Computed values

Q: What does r²SCAN with the RPA's correction give for the neutral Pd vacancy (V_Pd) in ZnPd3 (space group I4/mmm)?
A: The V_Pd formation energy (RPA-corrected) is 1.24 eV.

Task: estimate the the study of a defect (r²SCAN+rVV10, against HSE06's band edges) result for interstitial S in ZnIn2SnAs4 (space group I-42m).
Answer: formation energy of the defect with the Fermi level at mid-gap, under growth conditions that favour it 2.26 eV and interstitial formation energy at mid-gap (elemental reference) 1.10 eV